According to DFT-r2SCAN, Sn at the Σ3 (110) twist grain boundary in bcc Mo (one solute atom per 0.84 nm²) (remark: not checked against measurements) has a surface segregation energy from a substitutional site in bulk Mo, solute at its most stable site on either fracture surface (negative if bound) of -2.37 eV.